DFT results

bare, unpassivated (-111) surface of the monoclinic polymorph of HfO2, F atom (bonded to Hf of the surface; F-surface Hf 1.96 Å) of reacted NF3 (split into NO (with O from the slab, with no bond to the surface) and 3 × F (on Hf)), 0.76 nm⁻² coverage | PBEsol ΔSCF on r2SCAN+rVV10 geometries (remark: not checked against measurements; other products may be lower) | F 1s CLS vs. N-bonded F in gas-phase NF3 -5.52 eV
Al2O3 (amorphous, 7.2 surface F per nm²), F atom (in F6Mo; bonded to Mo, and to Al of the surface; one of 4 alike) of reacted MoF6 (turned into F6MoO (with O from the slab, on Al)), 0.90 nm⁻² coverage | PBEsol ΔSCF on r2SCAN+rVV10 geometries (remark: not checked against measurements; one small patch, and a learned potential made the glass; the surface is metastable, as it has a lower form; other products may be lower) | F 1s CLS vs. Mo-bonded F in gas-phase MoF6 -0.58 eV